Within r2SCAN, a (1 2 1)-oriented surface of BiAu$_{3}$Sr$_{2}$ (Pmmn) is found to have a work function of 3.6 eV.
Within r2SCAN, a (2 1 3)-oriented surface of GaTaRh$_{2}$ (I4/mmm) is found to have a work function of 4.6 eV.
Within r2SCAN, a (1 0 0)-oriented surface of IrMo$_{3}$ (Pm$\bar{3}$n) is found to have a work function of 4.5 eV.
A (0 1 1)-oriented surface of PdRhLa$_{3}$ (P2$_{1}$/c) was studied in r2SCAN, where its work function equals 2.6 eV.
A (2 1 0)-oriented surface of Be$_{2}$PtTa$_{2}$ (P4/mbm) was studied in r2SCAN, where its work function equals 4.8 eV.
Within r2SCAN, a (1 0 5)-oriented surface of Au$_{2}$Mg$_{3}$ (I4/mmm) is found to have a work function of 4.0 eV.
A (1 1 4)-oriented surface of Co$_{4}$Tc$_{3}$Si (I4/mmm) was studied in r2SCAN, where its work function equals 4.9 eV.
A (1 0 1)-oriented surface of BaP$_{8}$ (P$\bar{1}$) was studied in r2SCAN, where its work function equals 3.7 eV.